{"compound": "HfTaSeTe3", "space_group": "Pm", "method": "DFT-r2SCAN", "density of states within about 0.4 eV of the Fermi level [states/eV per atom]": 0.433}